First-principles data

crystal  case  theory  remark  result
reaction Ru(cod)(CO)3* → Ru(cod)(CO)2* + CO* on Ru(0001) precovered with 1.3 cod per nm²  1.59 nm² cell, cod: 1,5-cyclooctadiene  harmonic transition-state theory on rev-vdW-DF2  this method missed its lab check on clean surfaces' barriers; an adsorbed state may be short-lived; no saddle, as the path falls straight to the products; may be too fast, as any rise to the separated fragments isn't counted  lg(k_fwd/s⁻¹) at 200 °C 13.0; lg(k_fwd/s⁻¹) at 300 °C 13.1; lg(k_fwd/s⁻¹) at 400 °C 13.1
SiH3N(CH3)2* dissociation to SiH2N(CH3)2* + H* on the (100) face of Ni-terminated δ-Ni2Si, axes chosen so that b < a < c, carrying 13.4 Si per nm²  cell cross-section 1.05 nm^2  harmonic transition-state theory on rev-vdW-DF2  this method missed its lab check on clean surfaces' barriers; the surface itself rearranges; may be too fast, as any rise to the separated fragments isn't counted  lg(k_fwd/s⁻¹) at 200 °C 7.7; lg(k_fwd/s⁻¹) at 300 °C 8.5; lg(k_fwd/s⁻¹) at 400 °C 9.1; reactive sticking coefficient at 300 °C (log10) -1.6
the reaction Ir(CH2CHCH2)3* → Ir(CH2CHCH2)2(CH2CHCH)* + H* on Ir(111) precovered with 1.9 CH2CHCH2 per nm²  1.61 nm² cell  harmonic transition-state theory on optB88-vdW//rev-vdW-DF2  the same calculation in rev-vdW-DF2 missed its lab check on clean surfaces' barriers; may be too fast, as any rise to the separated fragments isn't counted  lg(k_fwd/s⁻¹) at 200 °C 5.9; lg(k_fwd/s⁻¹) at 300 °C 7.3; lg(k_fwd/s⁻¹) at 400 °C 8.3
surface step CH3C* → CH3* + C* over Al/Cu-terminated θ-CuAl2(101)  -  harmonic transition-state theory on optB88-vdW//rev-vdW-DF2  the same calculation in rev-vdW-DF2 missed its lab check on barriers  lg(k_fwd/s⁻¹) at 200 °C -1.4; lg(k_fwd/s⁻¹) at 300 °C 1.2; lg(k_fwd/s⁻¹) at 400 °C 3.0
reaction Ta(NH3)(Cp)* → Ta(NH3)* + (Cp)* on N-terminated ε-TaN(10-11)  -  harmonic transition-state theory on rev-vdW-DF2  this method missed its lab check on barriers; the barrier may be far too high, as the path may not begin at the reactant's lowest pose; DFT didn't follow the whole path  lg(k_fwd/s⁻¹) at 200 °C -0.7; lg(k_fwd/s⁻¹) at 300 °C 2.1; lg(k_fwd/s⁻¹) at 400 °C 4.1; log10 of the reverse rate coefficient in s⁻¹ per surface site at 300 °C, for unit coverages of the reacting species 7.2
the reaction CH3N* → CH2N* + H* on Co/Si-terminated CoSi2(110)  -  harmonic transition-state theory on r²SCAN+rVV10//rev-vdW-DF2  the same calculation in rev-vdW-DF2 missed its lab check on barriers  lg(k_fwd/s⁻¹) at 200 °C -0.1; lg(k_fwd/s⁻¹) at 300 °C 2.0; lg(k_fwd/s⁻¹) at 400 °C 3.5; log10 of the reverse rate coefficient in s⁻¹ per surface site at 300 °C, for unit coverages of the reacting species 7.6
elementary step MoO2I2* → MoO2I* + I* on Zn-covered Mo(110) with 14.3 preadsorbed Zn atoms per nm²  cell cross-section 1.12 nm^2  harmonic transition-state theory on RPBE//rev-vdW-DF2  an adsorbed state may be short-lived; it may split as it lands; may be too fast, as any rise to the separated fragments isn't counted  lg(k_fwd/s⁻¹) at 200 °C 12.6; lg(k_fwd/s⁻¹) at 300 °C 12.6; lg(k_fwd/s⁻¹) at 400 °C 12.5
CH2CHC* → CHCHC* + H* on η2-CuAl(001) (Al/Cu-terminated, axis convention b < c < a)  -  harmonic transition-state theory on rev-vdW-DF2  this method missed its lab check on barriers  lg(k_fwd/s⁻¹) at 200 °C -0.6; lg(k_fwd/s⁻¹) at 300 °C 1.8; lg(k_fwd/s⁻¹) at 400 °C 3.5; log10 of the reverse rate coefficient in s⁻¹ per surface site at 300 °C, for unit coverages of the reacting species 5.7
reaction Rh(EtCp)(cod)* + O* → Rh(cyclo[CH2CH2CHCHCH2CHCHCH])(EtCp)* + OH* on Rh(111) precovered with 7.6 O per nm²  1.57 nm² cell, cod: 1,5-cyclooctadiene  harmonic transition-state theory on rev-vdW-DF2  this method missed its lab check on clean surfaces' barriers; includes a transfer of charge that depends on the cell, and is probably overstated; the layer has a lower arrangement that the search missed; the layer rearranges into a higher form than its reference, and a lower one may exist; the search may have missed a lower arrangement of the layer; may be too fast, as any rise to the separated fragments isn't counted  log10 of the forward rate constant in site⁻¹ s⁻¹ at 200 °C and unit coverages 5.6; log10 of the forward rate constant in site⁻¹ s⁻¹ at 300 °C and unit coverages 6.9; log10 of the forward rate constant in site⁻¹ s⁻¹ at 400 °C and unit coverages 7.8
the reaction Al(acac)(CH3)2* → Al(acac)(CH3)* + CH3* on Pt(111)  acac: acetylacetonate  harmonic transition-state theory on rev-vdW-DF2  this method missed its lab check on barriers; a bond is so stretched that an adsorbate may be little more than its pieces  lg(k_fwd/s⁻¹) at 200 °C 10.7; lg(k_fwd/s⁻¹) at 300 °C 11.2; lg(k_fwd/s⁻¹) at 400 °C 11.6
SiBr2Cl2* → SiBr2Cl* + Cl* on Si-terminated ZrSi2(021) (c < a < b)  -  harmonic transition-state theory on optB88-vdW//rev-vdW-DF2  the same calculation in rev-vdW-DF2 missed its lab check on barriers; DFT didn't follow the whole path  lg(k_fwd/s⁻¹) at 200 °C 10.1; lg(k_fwd/s⁻¹) at 300 °C 10.5; lg(k_fwd/s⁻¹) at 400 °C 10.8; log10 of the reverse rate coefficient in s⁻¹ per surface site at 300 °C, for unit coverages of the reacting species -3.8; reactive sticking coefficient at 300 °C (log10) -1.8
bond scission of adsorbed AlH2(CH2CHCH2) that gives AlH2* and CH2CHCH2* on the Al-terminated (10-11) surface of Ni2Al3  -  harmonic transition-state theory on r²SCAN+rVV10//rev-vdW-DF2  the same calculation in rev-vdW-DF2 missed its lab check on barriers; the barrier may be too low, as DFT didn't follow the whole path  lg(k_fwd/s⁻¹) at 200 °C 8.0; lg(k_fwd/s⁻¹) at 300 °C 8.9; lg(k_fwd/s⁻¹) at 400 °C 9.5; log10 of the reverse rate coefficient in s⁻¹ per surface site at 300 °C, for unit coverages of the reacting species 6.2; reactive sticking coefficient at 300 °C (log10) 0.0
reaction C2H2* → 2 CH* on Al-terminated D023-ZrAl3(110)  -  harmonic transition-state theory on RPBE//rev-vdW-DF2  -  lg(k_fwd/s⁻¹) at 200 °C 1.9; lg(k_fwd/s⁻¹) at 300 °C 3.9; lg(k_fwd/s⁻¹) at 400 °C 5.4; log10 of the reverse rate coefficient in s⁻¹ per surface site at 300 °C, for unit coverages of the reacting species 3.9; reactive sticking coefficient at 300 °C (log10) 0.0
the reaction Ta(CH3)3Cl2* → Ta(CH2)(CH3)2Cl2* + H* on Al-terminated Al3Ta(110) precovered with 17.2 Al per nm²  1.4 nm² cell  harmonic transition-state theory on optB88-vdW//rev-vdW-DF2  the same calculation in rev-vdW-DF2 missed its lab check on clean surfaces' barriers; the barrier may be too high, as the path starts above the reactants' lowest state; a lower path, on which other bonds change too, may exist; may be too fast, as any rise to the separated fragments isn't counted  lg(k_fwd/s⁻¹) at 200 °C -2.1; lg(k_fwd/s⁻¹) at 300 °C 0.4; lg(k_fwd/s⁻¹) at 400 °C 2.1; reactive sticking coefficient at 300 °C (log10) -11.8
the reaction H2* → 2 H* on Co/Si-terminated CoSi(100) precovered with 8.5 Cl per nm²  1.17 nm² cell  harmonic transition-state theory on r²SCAN+rVV10//rev-vdW-DF2  the same calculation in rev-vdW-DF2 missed its lab check on clean surfaces' barriers; the surface itself rearranges; the slab's lower magnetic state isn't used  lg(k_fwd/s⁻¹) at 200 °C 12.5; lg(k_fwd/s⁻¹) at 300 °C 12.6; lg(k_fwd/s⁻¹) at 400 °C 12.7; log10 of the reverse rate coefficient in s⁻¹ per surface site at 300 °C, for unit coverages of the reacting species 10.5
the reaction HBr* → Br* + H* on Si-terminated tetragonal WSi2(112) precovered with 6.4 Br per nm²  1.24 nm² cell  harmonic transition-state theory on RPBE//rev-vdW-DF2  the surface itself rearranges; the layer has a lower arrangement that the search missed  lg(k_fwd/s⁻¹) at 200 °C 2.2; lg(k_fwd/s⁻¹) at 300 °C 4.0; lg(k_fwd/s⁻¹) at 400 °C 5.2
SiH2Cl2* → SiHCl2* + H* on Ni/Si-terminated NiSi(111) with 2.6 preadsorbed PF3 per nm²  cell cross-section 1.16 nm^2  harmonic transition-state theory on r²SCAN+rVV10//rev-vdW-DF2  the same calculation in rev-vdW-DF2 missed its lab check on clean surfaces' barriers; the barrier may be too high, as the path starts above the reactants' lowest state; the layer rearranges into a higher form than its reference, and a lower one may exist  lg(k_fwd/s⁻¹) at 200 °C 5.9; lg(k_fwd/s⁻¹) at 300 °C 7.0; lg(k_fwd/s⁻¹) at 400 °C 7.7; log10 of the reverse rate coefficient in s⁻¹ per surface site at 300 °C, for unit coverages of the reacting species -5.7; log10 of the unblocked reaction probability per gas-surface encounter at 300 °C (no blocking by the layer) -5.8
the reaction AlH(Me-amd)* → AlH* + Me-amd* on Al-terminated NiAl(100)  Me-amd: N,N'-dimethylacetamidinate  harmonic transition-state theory on rev-vdW-DF2  this method missed its lab check on barriers  lg(k_fwd/s⁻¹) at 200 °C 6.7; lg(k_fwd/s⁻¹) at 300 °C 8.0; lg(k_fwd/s⁻¹) at 400 °C 8.9; log10 of the reverse rate coefficient in s⁻¹ per surface site at 300 °C, for unit coverages of the reacting species 5.2
the reaction MoO2Cl2* → MoO2Cl* + Cl* on Si-terminated tetragonal MoSi2(112) precovered with 6.5 CH3 per nm²  1.24 nm² cell  harmonic transition-state theory on rev-vdW-DF2  this method missed its lab check on clean surfaces' barriers; the surface itself rearranges; the layer rearranges into a higher form than its reference, and a lower one may exist; it may split as it lands; the layer has a lower arrangement that the search missed; may include a further rebuilding of the surface; may be too fast, as any rise to the separated fragments isn't counted  lg(k_fwd/s⁻¹) at 200 °C 10.4; lg(k_fwd/s⁻¹) at 300 °C 10.8; lg(k_fwd/s⁻¹) at 400 °C 11.1
surface reaction SiH3Cl* → SiH3* + Cl* on CsCl-type RuSi (110), Ru/Si-terminated, carrying 12.3 F per nm² beforehand  cell cross-section 0.97 nm^2  harmonic transition-state theory on rev-vdW-DF2  this method missed its lab check on clean surfaces' barriers; the surface itself rearranges; the layer rearranges into a lower form than its reference; an adsorbed state may be short-lived; it may split as it lands; the layer has a lower arrangement that the search missed; the barrier may be far too high, as the path may not begin at the reactant's lowest pose; counts from the reactant's rearranged layer; the top may be too high, as its layer is in a higher form than the reactant's; may include a further rebuilding of the surface; only an estimate, as no saddle converged  lg(k_fwd/s⁻¹) at 200 °C -4.2; lg(k_fwd/s⁻¹) at 300 °C -1.5; lg(k_fwd/s⁻¹) at 400 °C 0.4
reaction Hf(CH3)2(NH3)Cp2* → Hf(CH3)2Cp2* + NH3* on Hf/N-terminated HfN(100)  -  harmonic transition-state theory on r²SCAN+rVV10//rev-vdW-DF2  the same calculation in rev-vdW-DF2 missed its lab check on barriers; an adsorbate's ring lies on the surface, and has nearly left its metal; no saddle was found on the path  lg(k_fwd/s⁻¹) at 200 °C 1.3; lg(k_fwd/s⁻¹) at 300 °C 3.7; lg(k_fwd/s⁻¹) at 400 °C 5.3
dissociation of adsorbed CHNH2 into adsorbed CHNH and H on the Al/Ru-terminated RuAl(110) surface  -  harmonic transition-state theory on rev-vdW-DF2  this method missed its lab check on barriers  lg(k_fwd/s⁻¹) at 200 °C 5.2; lg(k_fwd/s⁻¹) at 300 °C 6.7; lg(k_fwd/s⁻¹) at 400 °C 7.7; log10 of the reverse rate coefficient in s⁻¹ per surface site at 300 °C, for unit coverages of the reacting species -0.6
reaction SiCl* → Cl* + Si* on Si-terminated NiSi2(111) precovered with 15.6 Si per nm²  cell cross-section 1.15 nm^2  harmonic transition-state theory on optB88-vdW//rev-vdW-DF2  the same calculation in rev-vdW-DF2 missed its lab check on clean surfaces' barriers; the surface itself rearranges; the barrier may be too high, as the path starts above the reactants' lowest state  lg(k_fwd/s⁻¹) at 200 °C 1.0; lg(k_fwd/s⁻¹) at 300 °C 3.1; lg(k_fwd/s⁻¹) at 400 °C 4.5; log10 of the reverse rate coefficient in s⁻¹ per surface site at 300 °C, for unit coverages of the reacting species 4.6
reaction CH3* → CH2* + H* on Si-terminated C54-TiSi2(111) precovered with 10.3 CH3 per nm²  cell cross-section 1.36 nm^2  harmonic transition-state theory on RPBE//rev-vdW-DF2  the surface itself rearranges; the layer rearranges into a lower form than its reference; the layer has a lower arrangement that the search missed; counts from the reactant's rearranged layer; may include a further rebuilding of the surface  lg(k_fwd/s⁻¹) at 200 °C 4.1; lg(k_fwd/s⁻¹) at 300 °C 5.7; lg(k_fwd/s⁻¹) at 400 °C 6.8